Simulation summary

At the PBEsol level, the (010) Sr<sub>2</sub>UCu<sub>2</sub>S<sub>5</sub> surface (space group No. 12) (5.9 Å thick film) shows an E<sub>vac</sub> − E<sub>F</sub> of 3.51 eV.
According to HISS, the (110) TiRu<sub>5</sub>Al<sub>4</sub> surface (space group No. 123) (6.4 Å thick film) has an E<sub>vac</sub> − E<sub>F</sub> of 4.86 eV.
According to r2SCAN+rVV10, a 2D sheet of W<sub>2</sub>O<sub>3</sub>I<sub>4</sub> (space group No. 12) (thickness of 2 layers) has an E<sub>vac</sub> − E<sub>F</sub> of 4.85 eV.
According to rMS-RPBEl, a (100) film of Ti2C (about 10 Å thick, with Cr for the outermost Ti) has an E<sub>vac</sub> − E<sub>F</sub> of 3.72 eV.
According to rev-vdW-DF2, a 2D sheet of Nb<sub>2</sub>Te (space group No. 129) (thickness of 2 layers) has an E<sub>vac</sub> − E<sub>F</sub> of 4.00 eV.
According to r2SCAN, the (010) Ti<sub>3</sub>C<sub>2</sub>O surface (space group No. 12) (4.5 Å thick film) has an E<sub>vac</sub> − E<sub>F</sub> of 3.32 eV.
According to r2SCAN, a Ga<sub>Ti</sub> center (next to 1 S and 5 Se) in a sheet of Hf<sub>3</sub>Ti<sub>2</sub>S<sub>4</sub>Se<sub>6</sub> (1/4 substitution) has an E<sub>vac</sub> − E<sub>F</sub> of 6.32 eV.
At the optB88-vdW level, the (100) surface of Ir3RhAl4 (space group I4/mmm) (10.6 Å film) shows an E<sub>vac</sub> − E<sub>F</sub> of 5.30 eV.
At the PBEsol level, a (11-20) film of ZrTa2WC4 (about 8 Å thick, with Hf for the outermost Ta) shows an E<sub>vac</sub> − E<sub>F</sub> of 3.54 eV.
According to PBEsol, the (100) IrPtNi<sub>2</sub>Al<sub>4</sub> surface (space group No. 107) (4.1 Å thick film) has an E<sub>vac</sub> − E<sub>F</sub> of 4.94 eV.
According to vdW-DF-cx, the (001) Mg<sub>3</sub>WN<sub>3</sub> surface (space group No. 63) (8.9 Å thick film) has an E<sub>vac</sub> − E<sub>F</sub> of 2.98 eV.
According to r2SCAN, the (001) CoPd<sub>2</sub> surface (space group No. 12) (11.9 Å thick film) has an E<sub>vac</sub> − E<sub>F</sub> of 4.71 eV.
According to HSE06, the (10-11) CoPd surface (space group No. 166) (9.1 Å thick film) has an E<sub>vac</sub> − E<sub>F</sub> of 4.55 eV.
At the PBEsol level, the (110) Nb<sub>8</sub>W surface (space group No. 139) (13.8 Å thick film) shows an E<sub>vac</sub> − E<sub>F</sub> of 4.60 eV.
At the HSE06 level, a thin film exposing the (0001) face of Mg<sub>6</sub>Ir<sub>2</sub>Rh (≈8-Å-thick layer with the outermost Mg substituted by Hg, indices in the ordered crystal's lattice basis) shows an E<sub>vac</sub> − E<sub>F</sub> of 4.12 eV.
At the SG4 level, the (10-10) ScAu<sub>5</sub> surface (space group No. 189) (4.3 Å thick film) shows an E<sub>vac</sub> − E<sub>F</sub> of 4.80 eV.
According to r2SCAN, the (100) surface of Ir8Pt (space group I4/mmm) (4.1 Å film) has an E<sub>vac</sub> − E<sub>F</sub> of 4.83 eV.
According to PBEsol, the (001) YbNiGa surface (space group No. 62) (3.7 Å thick film) has an E<sub>vac</sub> − E<sub>F</sub> of 2.75 eV.
According to LDA, the (001) PtS<sub>2</sub> surface (space group No. 227) (5.0 Å thick film) has an E<sub>vac</sub> − E<sub>F</sub> of 5.87 eV.
At the LDA level, the (11-20) surface of InSnSb (space group P3m1) (8.6 Å film) shows an E<sub>vac</sub> − E<sub>F</sub> of 4.41 eV.
According to HSE06, the (100) Y<sub>3</sub>Pd surface (space group No. 62) (7.0 Å thick film) has an E<sub>vac</sub> − E<sub>F</sub> of 2.95 eV.
According to vdW-DF2, the (100) Nb<sub>2</sub>Pd surface (space group No. 69) (7.2 Å thick film) has an E<sub>vac</sub> − E<sub>F</sub> of 3.77 eV.
According to LDA, the (110) surface of TiVMoCo (space group F-43m) (4.2 Å film) has an E<sub>vac</sub> − E<sub>F</sub> of 4.58 eV.
At the HSE06 level, the (110) surface of Zr4TiC5 (space group I4/mmm) (9.2 Å film) shows an E<sub>vac</sub> − E<sub>F</sub> of 4.05 eV.
At the PBEsol level, the (11-20) anti-CdI2-type CTa<sub>2</sub> surface (6.2 Å thick film) shows an E<sub>vac</sub> − E<sub>F</sub> of 3.68 eV.
At the HISS level, the (010) Sc<sub>2</sub>ZrCoCu<sub>2</sub>Al<sub>3</sub> surface (space group No. 38) (5.7 Å thick film) shows an E<sub>vac</sub> − E<sub>F</sub> of 3.12 eV.
At the PBEsol level, the (100) facet of tetragonal Sr2FeMoO6 (space group I4/m, tetragonal) (11.0 Å slab) shows an E<sub>vac</sub> − E<sub>F</sub> of 4.16 eV.
At the HSE03 level, the (311) fcc Ir surface (space group No. 225) (13.9 Å thick film) shows an E<sub>vac</sub> − E<sub>F</sub> of 5.32 eV. In the lab, Ir (fcc, Fm-3m) shows a work function of 5.27 eV.
At the r2SCAN+SOC level, the (11-20) surface of Ti2SnN (space group P63/mmc) (6.3 Å film) shows an E<sub>vac</sub> − E<sub>F</sub> of 3.86 eV.
At the r2SCAN level, a thin film exposing the (10-10) face of YbZnPb (ca. 8 Å thick, outermost zinc exchanged for mercury) shows an E<sub>vac</sub> − E<sub>F</sub> of 4.38 eV.
At the SOGGA level, the (100) surface of BaMn2Ge2 (space group I4/mmm) (6.0 Å film) shows an E<sub>vac</sub> − E<sub>F</sub> of 3.33 eV.
At the optB88-vdW level, the (110) NbW<sub>4</sub> surface (space group No. 12) (4.2 Å thick film) shows an E<sub>vac</sub> − E<sub>F</sub> of 4.67 eV.